Formula; Space group; Case; Functional; Surface energy σ [J m-2]
LaRhPdIn2; P4/nmm; (100) surface, 4.5 Å film; PET-OMAD-S (machine-learned potential); 0.8